DFT results

triclinic MgMn₂(PO₄)₂F₂ (P-1); r2SCAN+U; volumetric mass density: 3.43 g/cm3; E_compound − E_competing phases: 55 meV atom⁻¹
monoclinic Zn₃SeS₂ (Cc); r2SCAN+rVV10; volumetric mass density: 4.62 g/cm3; E_compound − E_competing phases: 6 meV atom⁻¹; E_coh: 3.22 eV/atom
orthorhombic La₂ThS₅ (Pnma); r2SCAN; volumetric mass density: 5.70 g/cm3; E_compound − E_competing phases: -40 meV atom⁻¹; E_coh: 6.05 eV/atom
RaTi2O5 (C2); r2SCAN; volumetric mass density: 6.35 g/cm3; E_compound − E_competing phases: 10 meV atom⁻¹; E_coh: 6.46 eV/atom
hexagonal Zr₅Sn₃Se (P6₃/mcm); r2SCAN; volumetric mass density: 7.60 g/cm3; E_compound − E_competing phases: -38 meV atom⁻¹; E_coh: 5.41 eV/atom; density of states at the Fermi energy: 0.36 per eV per atom
orthorhombic Ti₃IrO (Cmcm); vdW-DF-cx; volumetric mass density: 8.86 g/cm3; E_compound − E_competing phases: -5 meV atom⁻¹; density of states at the Fermi energy: 0.72 per eV per atom
Sc4C2S (Cmcm); r2SCAN; volumetric mass density: 3.61 g/cm3; E_compound − E_competing phases: 52 meV atom⁻¹; E_coh: 5.99 eV/atom; density of states at the Fermi energy: 0.36 per eV per atom
tetragonal Nb₅Ga₃ (I4/mcm); r2SCAN; volumetric mass density: 8.32 g/cm3; E_compound − E_competing phases: 10 meV atom⁻¹; E_coh: 5.50 eV/atom; density of states at the Fermi energy: 0.52 per eV per atom
cubic Tb₃Ni₆Ga₂ (Im-3m); r2SCAN; volumetric mass density: 9.31 g/cm3; E_compound − E_competing phases: -13 meV atom⁻¹; density of states at the Fermi energy: 0.69 per eV per atom
tetragonal barium titanate; r2SCAN; volumetric mass density: 5.97 g/cm3; E_compound − E_competing phases: -39 meV atom⁻¹; E_coh: 6.46 eV/atom [expt.: density = 6.017 g/cm³ (theoretical (fully dense) density)]
rhombohedral BaTi₄Se₈ (R-3m); r2SCAN+rVV10; volumetric mass density: 4.54 g/cm3; E_compound − E_competing phases: 22 meV atom⁻¹; E_coh: 4.84 eV/atom; density of states at the Fermi energy: 0.55 per eV per atom
Nd6TbTe8 (Fm-3m); r2SCAN; volumetric mass density: 6.69 g/cm3; E_compound − E_competing phases: -1 meV atom⁻¹; density of states at the Fermi energy: 0.47 per eV per atom
tetragonal FeCo₄ (I4/m); r2SCAN; volumetric mass density: 8.70 g/cm3; E_compound − E_competing phases: 7 meV atom⁻¹; E_coh: 4.80 eV/atom; density of states at the Fermi energy: 0.73 per eV per atom
HfNb3C4 (Pm-3m); r2SCAN; volumetric mass density: 9.10 g/cm3; E_compound − E_competing phases: 13 meV atom⁻¹; E_coh: 7.76 eV/atom; density of states at the Fermi energy: 0.31 per eV per atom
tetragonal RbMg₄Bi₃ (P4/mmm); r2SCAN+rVV10; volumetric mass density: 5.23 g/cm3; E_compound − E_competing phases: -39 meV atom⁻¹; E_coh: 2.43 eV/atom
Li6Au3Tl (P21/m); r2SCAN; volumetric mass density: 8.58 g/cm3; E_compound − E_competing phases: 7 meV atom⁻¹; E_coh: 2.61 eV/atom; density of states at the Fermi energy: 0.25 per eV per atom
monoclinic Na₂ZnSi₂O₆ (C2/c); r2SCAN; volumetric mass density: 3.03 g/cm3; E_compound − E_competing phases: 13 meV atom⁻¹; E_coh: 5.26 eV/atom [expt.: Na2ZnSi2O6 (zinc chkalovite, Fdd2): density = 3.1 g/cm³]
YIrAl (P-62m); r2SCAN; volumetric mass density: 8.94 g/cm3; E_compound − E_competing phases: 40 meV atom⁻¹; E_coh: 5.92 eV/atom; density of states at the Fermi energy: 0.65 per eV per atom
orthorhombic Y₄AsTe₃ (Cmmm); r2SCAN+rVV10; volumetric mass density: 6.03 g/cm3; E_compound − E_competing phases: 18 meV atom⁻¹; E_coh: 5.14 eV/atom; density of states at the Fermi energy: 0.42 per eV per atom
Zr5In2C3 (R-3m); r2SCAN; volumetric mass density: 6.90 g/cm3; E_compound − E_competing phases: 0 meV atom⁻¹; E_coh: 6.48 eV/atom; density of states at the Fermi energy: 0.24 per eV per atom
orthorhombic La₃BiO₇ (Cmcm); r2SCAN; volumetric mass density: 6.96 g/cm3; E_compound − E_competing phases: -62 meV atom⁻¹; E_coh: 6.02 eV/atom
triclinic Ca₄MgAl₂Si₃O₁₄ (P1); r2SCAN; volumetric mass density: 3.00 g/cm3; E_compound − E_competing phases: 35 meV atom⁻¹; E_coh: 6.22 eV/atom [expt.: Ca4MgAl2Si3O14 (melilite, P-421m): density = 2.95 g/cm³]
SrMo2O4(PO4)2 (P21/c); r2SCAN; volumetric mass density: 4.00 g/cm3; E_compound − E_competing phases: 6 meV atom⁻¹; E_coh: 5.61 eV/atom
tetragonal Zr₄Zn₂O (P4/mmm); r2SCAN; volumetric mass density: 7.00 g/cm3; E_compound − E_competing phases: 55 meV atom⁻¹; E_coh: 5.06 eV/atom; density of states at the Fermi energy: 0.50 per eV per atom